Relaxed structures from a DFT study of the reaction N-H* + [Cu(iPr-amd)]2 → N-Cu2(iPr-amd)* + HiPr-amd (first ligand exchange; iPr-amd = N,N'-diisopropylacetamidinato) on β-Si3N4(0001) with 6.0 NH2 and 6.0 NH per nm²

They can include metastable forms, forms that only their symmetry keeps from distorting, and reference structures, such as a clean host or a free molecule. Many lattices were held, and may come from another functional. Learned potentials proposed many of the starting structures, and made any amorphous part.

A slab (16 C, 2 Cu, 79 H, 73 N and 45 Si atoms), relaxed in r2SCAN+rVV10 with the first 60 atoms held:
215
Lattice="13.1581 0 0 -6.5791 11.3953 0 0 0 27.5" pbc="T T F"
H 10.907 0.976 6
H 6.859 1.361 6
H 1.971 1.461 6
H 4.328 4.775 6
H 0.28 5.159 6
H 8.55 5.26 6
H -2.251 8.573 6
H 6.859 8.958 6
H 1.971 9.058 6
H 4.546 1.866 6.36
H -0.657 2.727 6.36
H 9.269 3.005 6.359
H -2.033 5.664 6.36
H 5.922 6.525 6.36
H 2.689 6.803 6.359
H 4.546 9.463 6.36
H -0.657 10.323 6.36
H -3.89 10.602 6.359
N 8.772 0 7.197
Si 10.487 0.212 7.197
Si 7.731 1.379 7.197
Si 1.52 2.207 7.197
N -0.203 2.392 7.197
N 4.609 2.426 7.197
N 8.752 2.779 7.197
N 2.193 3.798 7.197
Si 3.908 4.011 7.197
Si 1.152 5.177 7.197
Si 8.099 6.006 7.197
N -1.97 6.225 7.197
N 6.376 6.191 7.197
N 2.173 6.577 7.197
N -4.386 7.597 7.197
Si -2.672 7.809 7.197
Si 7.731 8.975 7.197
Si 1.52 9.804 7.197
N -0.203 9.989 7.197
N 4.609 10.023 7.197
N -4.406 10.375 7.197
N 4.386 0 8.649
N 10.985 1.02 8.649
N 1.97 1.372 8.649
N 6.783 1.406 8.649
Si 5.059 1.591 8.649
Si -1.152 2.42 8.649
Si 9.251 3.586 8.649
N -2.193 3.799 8.649
N 4.406 4.818 8.649
N 0.203 5.205 8.649
N 8.549 5.171 8.649
Si -1.52 5.389 8.649
Si 5.427 6.218 8.649
Si 2.672 7.384 8.649
N 4.386 7.597 8.649
N -2.173 8.617 8.649
N 1.97 8.969 8.649
N 6.782 9.003 8.649
Si 5.059 9.188 8.649
Si -1.152 10.017 8.649
Si -3.908 11.183 8.649
N 8.773 -0.001 10.125
Si 10.493 0.2 10.099
Si 7.74 1.39 10.099
Si 1.506 2.208 10.102
N -0.219 2.394 10.095
N 4.617 2.413 10.094
N 8.76 2.793 10.095
N 2.193 3.799 10.131
Si 3.914 3.998 10.102
Si 1.159 5.189 10.101
Si 8.084 6.007 10.101
N -1.962 6.211 10.095
N 6.359 6.19 10.096
N 2.181 6.59 10.095
N -4.387 7.597 10.13
Si -2.666 7.797 10.099
Si 7.738 8.988 10.1
Si 1.506 9.804 10.1
N -0.218 9.988 10.092
N 4.617 10.009 10.094
N -4.399 10.389 10.094
N 10.99 1.004 11.55
N 6.796 1.418 11.549
N -2.169 8.602 11.55
N 4.388 0 11.647
N 1.954 1.376 11.556
Si 5.079 1.586 11.555
Si -1.163 2.409 11.557
Si 9.243 3.601 11.559
N 4.411 4.8 11.557
N 0.214 5.215 11.556
N 8.532 5.177 11.556
Si -1.506 5.387 11.558
Si 5.415 6.206 11.558
Si 2.665 7.399 11.557
N 1.952 8.971 11.552
N 6.793 9.017 11.554
Si 5.073 9.184 11.557
Si -1.161 10.005 11.553
Si -3.91 11.199 11.554
N 10.963 3.799 11.654
N 4.385 7.596 11.652
N -0.157 2.413 12.939
N 4.568 2.451 12.938
N 8.743 2.728 12.942
N 6.422 6.219 12.94
N -2.016 6.258 12.942
N 2.171 6.518 12.938
N -0.158 10.008 12.935
N 4.568 10.052 12.941
N -4.405 10.327 12.937
Si 10.475 0.229 13.01
Si 7.723 1.355 13.013
Si 1.537 2.204 13.02
Si 3.9 4.02 13.019
Si 1.145 5.153 13.016
Si 8.117 6.013 13.015
Si -2.682 7.833 13.013
Si 7.725 8.965 13.013
Si 1.536 9.803 13.016
N 2.196 3.793 13.183
N -4.386 7.602 13.179
N 2.194 11.391 13.162
H 4.159 1.816 13.624
H 9.509 2.668 13.616
H -0.496 3.092 13.623
H -2.454 5.626 13.615
H 2.927 6.475 13.623
H 6.085 6.903 13.62
H 4.115 9.422 13.607
H -3.641 10.268 13.612
H -0.492 10.696 13.613
N 10.889 1.14 14.414
N 6.722 1.255 14.409
N 2.096 1.371 14.431
N 4.34 4.922 14.426
N 0.135 5.072 14.417
N 8.687 5.185 14.422
N -2.256 8.76 14.41
N 6.723 8.894 14.42
N 2.113 8.979 14.415
H -0.557 5.801 14.522
H -1.276 8.972 14.548
H 6.024 9.617 14.532
H 1.787 0.416 14.557
H 11.867 1.34 14.575
H 6.062 1.995 14.599
H 8.379 4.23 14.55
H 5.321 5.133 14.552
H 1.791 8.035 14.583
H 10.412 0.829 15.254
H 7.158 0.9 15.252
H 2.027 1.905 15.288
H 3.914 4.6 15.285
H 0.627 4.9 15.285
H 8.609 5.718 15.278
H -2.679 8.421 15.264
H 7.214 8.694 15.282
H 2.146 9.521 15.274
H 4.227 7.868 15.629
H 8.631 2.588 16.091
H -0.701 7.188 16.217
H 4.745 1.013 16.399
H 5.993 11.085 16.472
H 5.245 6.824 16.633
C 4.431 7.556 16.654
H 10.929 2.262 16.944
H 6.017 2.067 17.037
H 3.539 7.056 17.046
C 8.923 2.882 17.103
H 9.209 3.938 17.087
H 5.742 9.143 17.129
H -1.354 5.865 17.205
H 1.514 6.539 17.217
C -1.144 6.941 17.186
C 5.067 1.578 17.277
H -2.095 7.47 17.262
C 12.138 0.04 17.415
N 9.725 0.609 17.507
H 12.299 1.112 17.471
H 4.328 2.36 17.484
C 4.81 8.738 17.534
N 3.761 9.767 17.506
C 4.096 11.058 17.49
C 10.081 2.034 17.602
Cu 7.936 0.132 17.78
H 8.052 2.772 17.76
Cu 1.992 9.214 17.787
C 1.062 6.458 18.212
N 0.219 8.756 18.196
N -0.384 10.998 18.203
H 6.12 10.968 18.228
C -0.173 7.341 18.296
H -2.835 9.576 18.281
H 0.79 5.411 18.379
C -0.681 9.719 18.432
C 5.222 0.664 18.488
H 4.236 0.234 18.683
C 10.437 2.414 19.038
H 1.812 6.746 18.956
H 5.836 7.517 19.016
C 5.062 8.29 18.973
C -2.039 9.376 19.005
H 10.684 3.478 19.114
H -0.637 7.145 19.275
H -2.111 8.334 19.302
H 11.286 1.835 19.411
H 4.14 7.879 19.397
H 6.639 1.892 19.562
H 5.37 9.129 19.604
C 5.65 1.449 19.726
H 9.583 2.209 19.692
H 4.944 2.256 19.947
H -2.239 9.987 19.887
H 5.722 0.796 20.599

A slab (16 C, 2 Cu, 79 H, 73 N and 45 Si atoms), relaxed in r2SCAN+rVV10 with the first 60 atoms held:
215
Lattice="13.1581 0 0 -6.5791 11.3953 0 0 0 27.5" pbc="T T F"
H 10.907 0.976 6
H 6.859 1.361 6
H 1.971 1.461 6
H 4.328 4.775 6
H 0.28 5.159 6
H 8.55 5.26 6
H -2.251 8.573 6
H 6.859 8.958 6
H 1.971 9.058 6
H 4.546 1.866 6.36
H -0.657 2.727 6.36
H 9.269 3.005 6.359
H -2.033 5.664 6.36
H 5.922 6.525 6.36
H 2.689 6.803 6.359
H 4.546 9.463 6.36
H -0.657 10.323 6.36
H -3.89 10.602 6.359
N 8.772 0 7.197
Si 10.487 0.212 7.197
Si 7.731 1.379 7.197
Si 1.52 2.207 7.197
N -0.203 2.392 7.197
N 4.609 2.426 7.197
N 8.752 2.779 7.197
N 2.193 3.798 7.197
Si 3.908 4.011 7.197
Si 1.152 5.177 7.197
Si 8.099 6.006 7.197
N -1.97 6.225 7.197
N 6.376 6.191 7.197
N 2.173 6.577 7.197
N -4.386 7.597 7.197
Si -2.672 7.809 7.197
Si 7.731 8.975 7.197
Si 1.52 9.804 7.197
N -0.203 9.989 7.197
N 4.609 10.023 7.197
N -4.406 10.375 7.197
N 4.386 0 8.649
N 10.985 1.02 8.649
N 1.97 1.372 8.649
N 6.783 1.406 8.649
Si 5.059 1.591 8.649
Si -1.152 2.42 8.649
Si 9.251 3.586 8.649
N -2.193 3.799 8.649
N 4.406 4.818 8.649
N 0.203 5.205 8.649
N 8.549 5.171 8.649
Si -1.52 5.389 8.649
Si 5.427 6.218 8.649
Si 2.672 7.384 8.649
N 4.386 7.597 8.649
N -2.173 8.617 8.649
N 1.97 8.969 8.649
N 6.782 9.003 8.649
Si 5.059 9.188 8.649
Si -1.152 10.017 8.649
Si -3.908 11.183 8.649
N 8.773 0 10.126
Si 10.494 0.2 10.099
Si 7.739 1.39 10.1
Si 1.506 2.208 10.102
N -0.218 2.394 10.094
N 4.616 2.412 10.095
N 8.76 2.793 10.094
N 2.192 3.798 10.132
Si 3.913 3.997 10.1
Si 1.158 5.188 10.102
Si 8.085 6.006 10.101
N -1.961 6.212 10.095
N 6.36 6.19 10.094
N 2.181 6.588 10.092
N -4.385 7.597 10.132
Si -2.665 7.798 10.101
Si 7.739 8.987 10.101
Si 1.506 9.806 10.098
N -0.22 9.989 10.095
N 4.618 10.009 10.092
N -4.397 10.389 10.096
N 10.995 1.003 11.548
N 1.951 8.97 11.546
N 1.954 1.376 11.557
N 6.796 1.42 11.554
Si 5.078 1.588 11.558
Si -1.163 2.409 11.554
Si 9.244 3.601 11.558
N 4.411 4.8 11.553
N 0.213 5.219 11.557
N 8.529 5.175 11.557
Si -1.507 5.387 11.558
Si 5.414 6.207 11.554
Si 2.666 7.4 11.553
N 4.385 7.596 11.646
N -2.168 8.602 11.557
N 6.795 9.016 11.554
Si 5.075 9.183 11.553
Si -1.159 10.006 11.56
Si -3.909 11.198 11.557
N 4.388 0.001 11.654
N -2.195 3.799 11.651
N -0.155 2.426 12.934
N 4.564 2.455 12.94
N 8.752 2.725 12.941
N 6.417 6.22 12.936
N -2.021 6.253 12.942
N 2.178 6.52 12.936
N -0.154 10.01 12.944
N 4.57 10.047 12.933
N -4.406 10.324 12.941
Si 10.483 0.224 13.01
Si 7.728 1.356 13.016
Si 1.538 2.211 13.017
Si 3.898 4.028 13.016
Si 1.144 5.16 13.016
Si 8.111 6.009 13.017
Si -2.688 7.827 13.016
Si 7.72 8.962 13.018
Si 1.545 9.808 13.008
N 8.779 -0.001 13.158
N 2.194 3.799 13.184
N 8.767 7.598 13.184
H 4.148 1.822 13.624
H 9.528 2.649 13.602
H -0.494 3.104 13.618
H -2.451 5.618 13.618
H 2.948 6.456 13.605
H 6.077 6.899 13.618
H 4.114 9.421 13.601
H -3.647 10.27 13.622
H -0.472 10.713 13.617
N 10.923 1.127 14.403
N 6.721 1.262 14.412
N 2.093 1.379 14.432
N 4.33 4.944 14.417
N 0.141 5.091 14.427
N 8.668 5.174 14.423
N -2.254 8.738 14.425
N 6.717 8.893 14.425
N 2.156 8.982 14.386
H 1.782 0.422 14.549
H 11.904 1.341 14.529
H 6.061 2.017 14.539
H 8.379 4.211 14.534
H -0.526 5.845 14.537
H 1.894 8.017 14.525
H -1.273 8.973 14.521
H 6.023 9.619 14.549
H 5.314 5.134 14.561
H 10.486 0.841 15.273
H 7.198 1.046 15.282
H 1.986 1.912 15.287
H 3.89 4.625 15.271
H 0.662 4.943 15.283
H 8.591 5.691 15.289
H -2.618 8.339 15.282
H 7.2 8.669 15.286
H 2.14 9.51 15.256
H 10.16 3.117 15.796
H 4.225 8.105 15.769
H 0.225 8.026 15.87
H 5.167 2.724 16.36
H 6.778 3.427 16.537
H -2.215 10.82 16.633
H 6.536 10.899 16.704
C 10.391 3.424 16.817
H -2.224 4.373 16.765
C 4.153 7.812 16.818
H -0.996 2.286 16.934
C 0.102 7.781 16.926
H -0.503 6.872 17.004
H 4.72 6.884 16.953
H 3.101 7.601 17.04
C 5.847 3.203 17.071
H 1.09 7.565 17.348
H -1.56 9.051 17.257
H 9.452 3.595 17.356
H 5.397 4.15 17.389
H 4.254 0.966 17.46
N 10.529 1.08 17.536
C 11.237 2.371 17.52
H 5.745 9.028 17.479
Cu 2.084 10.105 17.591
N 0.21 10.159 17.583
N 3.96 10.156 17.566
C -1.941 11.35 17.551
C 4.619 11.318 17.59
C 6.13 11.307 17.636
Cu 8.673 1.108 17.7
C -0.562 8.914 17.689
C 4.691 8.892 17.743
C -0.437 11.324 17.702
H -0.03 0.903 17.775
N 6.82 1.064 17.887
C 6.128 2.303 18.269
H -2.454 10.861 18.384
H 6.489 10.68 18.454
H 5.177 2.055 18.755
C -1.585 2.817 18.942
H 7.933 3.332 18.893
H -1.066 3.781 18.941
C -0.723 8.529 19.161
C 4.611 8.45 19.203
C 6.964 3.038 19.312
H -1.304 7.607 19.267
H 5.154 7.513 19.364
H -0.958 2.086 19.459
H 10.647 2.924 19.517
H 3.563 8.296 19.482
H 6.449 3.943 19.648
H 0.265 8.369 19.606
H -1.218 9.32 19.73
H 5.022 9.212 19.873
H 7.156 2.399 20.177

A slab (16 C, 2 Cu, 79 H, 73 N and 45 Si atoms), relaxed in r2SCAN+rVV10 with the first 60 atoms held:
215
Lattice="13.1581 0 0 -6.5791 11.3953 0 0 0 27.5" pbc="T T F"
H 10.907 0.976 6
H 6.859 1.361 6
H 1.971 1.461 6
H 4.328 4.775 6
H 0.28 5.159 6
H 8.55 5.26 6
H -2.251 8.573 6
H 6.859 8.958 6
H 1.971 9.058 6
H 4.546 1.866 6.36
H -0.657 2.727 6.36
H 9.269 3.005 6.359
H -2.033 5.664 6.36
H 5.922 6.525 6.36
H 2.689 6.803 6.359
H 4.546 9.463 6.36
H -0.657 10.323 6.36
H -3.89 10.602 6.359
N 8.772 0 7.197
Si 10.487 0.212 7.197
Si 7.731 1.379 7.197
Si 1.52 2.207 7.197
N -0.203 2.392 7.197
N 4.609 2.426 7.197
N 8.752 2.779 7.197
N 2.193 3.798 7.197
Si 3.908 4.011 7.197
Si 1.152 5.177 7.197
Si 8.099 6.006 7.197
N -1.97 6.225 7.197
N 6.376 6.191 7.197
N 2.173 6.577 7.197
N -4.386 7.597 7.197
Si -2.672 7.809 7.197
Si 7.731 8.975 7.197
Si 1.52 9.804 7.197
N -0.203 9.989 7.197
N 4.609 10.023 7.197
N -4.406 10.375 7.197
N 4.386 0 8.649
N 10.985 1.02 8.649
N 1.97 1.372 8.649
N 6.783 1.406 8.649
Si 5.059 1.591 8.649
Si -1.152 2.42 8.649
Si 9.251 3.586 8.649
N -2.193 3.799 8.649
N 4.406 4.818 8.649
N 0.203 5.205 8.649
N 8.549 5.171 8.649
Si -1.52 5.389 8.649
Si 5.427 6.218 8.649
Si 2.672 7.384 8.649
N 4.386 7.597 8.649
N -2.173 8.617 8.649
N 1.97 8.969 8.649
N 6.782 9.003 8.649
Si 5.059 9.188 8.649
Si -1.152 10.017 8.649
Si -3.908 11.183 8.649
N 8.773 0 10.126
Si 10.494 0.2 10.1
Si 7.739 1.39 10.099
Si 1.506 2.208 10.101
N -0.219 2.394 10.094
N 4.616 2.413 10.094
N 8.76 2.793 10.095
N 2.192 3.799 10.132
Si 3.913 3.999 10.101
Si 1.158 5.189 10.102
Si 8.085 6.006 10.101
N -1.962 6.211 10.096
N 6.36 6.19 10.095
N 2.181 6.589 10.094
N -4.386 7.596 10.131
Si -2.665 7.797 10.1
Si 7.739 8.987 10.1
Si 1.507 9.805 10.1
N -0.219 9.989 10.093
N 4.617 10.009 10.093
N -4.398 10.389 10.094
N 6.794 1.42 11.55
N 4.388 0 11.649
N 10.994 1.001 11.551
N 1.954 1.377 11.556
Si 5.076 1.588 11.555
Si -1.163 2.408 11.556
Si 9.243 3.6 11.56
N 4.412 4.801 11.556
N 0.214 5.219 11.558
N 8.529 5.174 11.556
Si -1.506 5.386 11.559
Si 5.416 6.206 11.556
Si 2.667 7.4 11.555
N 4.386 7.595 11.646
N -2.168 8.602 11.553
N 1.952 8.971 11.551
N 6.794 9.017 11.552
Si 5.074 9.182 11.554
Si -1.16 10.006 11.555
Si -3.91 11.199 11.555
N 10.963 3.798 11.654
N -0.153 2.427 12.936
N 4.559 2.453 12.935
N 8.749 2.723 12.944
N 6.42 6.219 12.939
N -2.018 6.254 12.941
N 2.176 6.523 12.937
N -0.157 10.014 12.939
N 4.565 10.044 12.936
N -4.405 10.326 12.938
Si 10.48 0.222 13.014
Si 7.722 1.353 13.013
Si 1.54 2.213 13.016
Si 3.899 4.027 13.019
Si 1.145 5.163 13.019
Si 8.114 6.011 13.016
Si -2.686 7.826 13.012
Si 7.722 8.965 13.013
Si 1.541 9.805 13.015
N 2.195 3.801 13.187
N 8.768 7.601 13.178
N 2.196 11.393 13.164
H 4.138 1.819 13.616
H 9.527 2.638 13.602
H -0.492 3.108 13.618
H -2.45 5.621 13.618
H 2.933 6.482 13.622
H 6.08 6.901 13.618
H 4.128 9.416 13.613
H -3.64 10.261 13.612
H -0.474 10.726 13.603
N 10.921 1.131 14.403
N 6.704 1.253 14.401
N 2.1 1.375 14.426
N 4.344 4.925 14.43
N 0.144 5.095 14.43
N 8.688 5.179 14.415
N -2.254 8.747 14.412
N 6.725 8.893 14.421
N 2.116 8.98 14.415
H 1.804 0.413 14.528
H 11.901 1.353 14.52
H 6.04 2.004 14.53
H 8.418 4.21 14.515
H -0.524 5.846 14.548
H -1.279 9.001 14.503
H 5.328 5.123 14.559
H 1.792 8.033 14.553
H 6.041 9.624 14.569
H 10.502 0.839 15.28
H 7.177 1.02 15.27
H 1.987 1.896 15.288
H 3.916 4.594 15.286
H 0.661 4.93 15.286
H 8.611 5.683 15.288
H -2.634 8.386 15.278
H 7.211 8.644 15.272
H 2.054 9.518 15.276
H 10.369 3.207 15.794
H 4.32 8.242 15.878
H 7.402 3.151 16.154
H -0.235 8.048 16.161
H 4.873 0.044 16.4
H 0.303 0.01 16.513
H -1.991 4.503 16.69
C 10.637 3.551 16.795
H 1.315 7.501 16.805
H 5.363 1.889 16.937
H -0.719 2.465 16.907
H 5.167 7.056 16.887
C 4.545 7.957 16.908
C 6.939 3.303 17.132
H 6.237 4.14 17.054
C 0.266 7.686 17.062
H -1.737 9.856 17.146
H 6.215 9.238 17.161
H -0.187 6.73 17.35
C -1.475 10.896 17.321
H 9.722 3.732 17.366
H 3.6 7.705 17.406
C -0.042 0.19 17.539
C 11.521 2.538 17.505
C 11.607 0.109 17.591
N 7.119 0.893 17.589
Cu 8.984 1.121 17.625
N 10.861 1.221 17.562
C 6.217 2.055 17.611
N 4.449 10.303 17.608
C -0.005 11.06 17.629
C 5.254 9.076 17.661
H 7.719 3.582 17.848
Cu 2.609 10.124 17.764
H 0.337 1.158 17.853
N 0.759 9.992 17.852
H -2.125 11.288 18.107
C 0.176 8.691 18.206
H -6.164 10.829 18.176
H -0.876 8.819 18.481
C -1.293 3.029 18.909
H -0.795 4.004 18.875
C 5.688 2.296 19.026
H 5.013 3.158 19.049
C 5.513 8.666 19.109
H 6.101 7.744 19.16
H 1.955 7.998 19.229
H 5.151 1.431 19.419
H -0.645 2.327 19.441
C 0.891 8.155 19.444
H 10.944 3.133 19.492
H 4.558 8.493 19.616
H 6.529 2.498 19.697
H 6.042 9.446 19.663
H 0.46 7.199 19.755
H 0.818 8.864 20.272

A slab (16 C, 2 Cu, 79 H, 73 N and 45 Si atoms), relaxed in r2SCAN+rVV10 with the first 60 atoms held:
215
Lattice="13.1581 0 0 -6.5791 11.3953 0 0 0 27.5" pbc="T T F"
H 10.907 0.976 6
H 6.859 1.361 6
H 1.971 1.461 6
H 4.328 4.775 6
H 0.28 5.159 6
H 8.55 5.26 6
H -2.251 8.573 6
H 6.859 8.958 6
H 1.971 9.058 6
H 4.546 1.866 6.36
H -0.657 2.727 6.36
H 9.269 3.005 6.359
H -2.033 5.664 6.36
H 5.922 6.525 6.36
H 2.689 6.803 6.359
H 4.546 9.463 6.36
H -0.657 10.323 6.36
H -3.89 10.602 6.359
N 8.772 0 7.197
Si 10.487 0.212 7.197
Si 7.731 1.379 7.197
Si 1.52 2.207 7.197
N -0.203 2.392 7.197
N 4.609 2.426 7.197
N 8.752 2.779 7.197
N 2.193 3.798 7.197
Si 3.908 4.011 7.197
Si 1.152 5.177 7.197
Si 8.099 6.006 7.197
N -1.97 6.225 7.197
N 6.376 6.191 7.197
N 2.173 6.577 7.197
N -4.386 7.597 7.197
Si -2.672 7.809 7.197
Si 7.731 8.975 7.197
Si 1.52 9.804 7.197
N -0.203 9.989 7.197
N 4.609 10.023 7.197
N -4.406 10.375 7.197
N 4.386 0 8.649
N 10.985 1.02 8.649
N 1.97 1.372 8.649
N 6.783 1.406 8.649
Si 5.059 1.591 8.649
Si -1.152 2.42 8.649
Si 9.251 3.586 8.649
N -2.193 3.799 8.649
N 4.406 4.818 8.649
N 0.203 5.205 8.649
N 8.549 5.171 8.649
Si -1.52 5.389 8.649
Si 5.427 6.218 8.649
Si 2.672 7.384 8.649
N 4.386 7.597 8.649
N -2.173 8.617 8.649
N 1.97 8.969 8.649
N 6.782 9.003 8.649
Si 5.059 9.188 8.649
Si -1.152 10.017 8.649
Si -3.908 11.183 8.649
N 8.773 0 10.126
Si 10.494 0.2 10.1
Si 7.739 1.39 10.101
Si 1.506 2.208 10.102
N -0.218 2.394 10.094
N 4.617 2.412 10.095
N 8.76 2.793 10.095
N 2.192 3.798 10.132
Si 3.913 3.998 10.101
Si 1.158 5.188 10.101
Si 8.085 6.006 10.101
N -1.962 6.212 10.095
N 6.36 6.19 10.094
N 2.18 6.588 10.093
N -4.385 7.597 10.131
Si -2.665 7.798 10.101
Si 7.739 8.987 10.101
Si 1.506 9.805 10.098
N -0.219 9.989 10.094
N 4.617 10.009 10.093
N -4.398 10.39 10.095
N 10.995 1.002 11.549
N 1.952 8.97 11.547
N 1.954 1.377 11.558
N 6.796 1.419 11.554
Si 5.078 1.588 11.558
Si -1.163 2.409 11.555
Si 9.244 3.601 11.558
N 4.41 4.8 11.555
N 0.214 5.218 11.557
N 8.529 5.174 11.556
Si -1.506 5.387 11.558
Si 5.414 6.206 11.554
Si 2.666 7.399 11.554
N 4.384 7.595 11.646
N -2.169 8.602 11.555
N 6.794 9.015 11.553
Si 5.074 9.182 11.553
Si -1.159 10.006 11.558
Si -3.91 11.198 11.557
N 4.388 0 11.653
N -2.195 3.799 11.651
N -0.154 2.426 12.935
N 4.564 2.454 12.94
N 8.751 2.725 12.942
N 6.417 6.218 12.937
N -2.02 6.254 12.941
N 2.175 6.521 12.937
N -0.153 10.013 12.941
N 4.569 10.045 12.935
N -4.408 10.324 12.94
Si 10.483 0.223 13.011
Si 7.728 1.356 13.017
Si 1.539 2.211 13.019
Si 3.899 4.027 13.019
Si 1.144 5.16 13.017
Si 8.111 6.008 13.016
Si -2.689 7.827 13.014
Si 7.719 8.961 13.016
Si 1.546 9.808 13.008
N 8.78 0 13.158
N 2.195 3.799 13.185
N 8.767 7.597 13.181
H 4.148 1.82 13.624
H 9.524 2.655 13.606
H -0.494 3.104 13.619
H -2.45 5.619 13.616
H 2.94 6.466 13.612
H 6.078 6.898 13.619
H 4.122 9.419 13.608
H -3.647 10.264 13.619
H -0.469 10.722 13.609
N 10.927 1.125 14.404
N 6.721 1.259 14.414
N 2.094 1.376 14.432
N 4.336 4.937 14.423
N 0.139 5.093 14.427
N 8.672 5.175 14.419
N -2.259 8.749 14.415
N 6.719 8.887 14.425
N 2.142 8.983 14.397
H 1.791 0.417 14.544
H 11.907 1.343 14.523
H 6.058 2.009 14.546
H 8.377 4.216 14.545
H -0.529 5.846 14.533
H 1.842 8.028 14.536
H -1.284 9.01 14.499
H 5.32 5.133 14.556
H 6.028 9.614 14.56
H 10.496 0.837 15.276
H 7.2 1.036 15.281
H 1.991 1.905 15.29
H 3.911 4.605 15.279
H 0.662 4.951 15.283
H 8.623 5.702 15.281
H -2.616 8.366 15.282
H 7.213 8.663 15.279
H 2.08 9.518 15.261
H 10.217 3.126 15.777
H 0.013 8.049 15.857
H 4.072 8.09 15.87
H 5.132 2.466 16.465
H 6.614 11.258 16.541
H 6.685 3.303 16.579
C 10.41 3.451 16.8
H -2.236 4.417 16.752
H 4.872 6.934 16.948
C 0.196 7.736 16.885
C 4.245 7.831 16.916
H -2.132 10.559 16.937
H -0.947 2.37 16.97
H 1.272 7.567 16.996
C 5.787 3.023 17.141
H -0.316 6.783 17.052
H 5.897 9.114 17.207
H 9.451 3.594 17.312
H 5.269 3.94 17.443
H 3.282 7.585 17.379
C 11.273 2.436 17.537
C 12.831 0.045 17.56
N 10.607 1.123 17.563
N 4.126 10.2 17.575
C 4.741 11.387 17.586
H 4.334 0.753 17.663
H -1.373 8.89 17.721
C 4.918 8.965 17.675
N 0.386 10.064 17.707
Cu 2.259 10.083 17.655
Cu 8.753 1.087 17.76
C -1.817 11.159 17.795
H 0.056 1.009 17.883
C -0.296 8.775 17.881
C -0.305 11.199 17.851
N 6.908 0.972 17.991
H 6.688 10.68 18.206
C 6.17 2.188 18.36
H -2.253 10.718 18.697
H 5.256 1.91 18.899
H 7.949 3.321 18.861
C -1.59 2.913 18.958
H -1.117 3.9 18.954
C 5.119 8.576 19.14
H 5.704 7.654 19.227
C 7.009 3.011 19.332
C -0.087 8.287 19.315
H -0.939 2.218 19.495
H 10.629 2.983 19.518
H -0.606 7.338 19.491
H 0.983 8.137 19.501
H 6.47 3.913 19.637
H 4.143 8.41 19.607
H 5.625 9.365 19.703
H -0.45 9.025 20.037
H 7.257 2.429 20.223
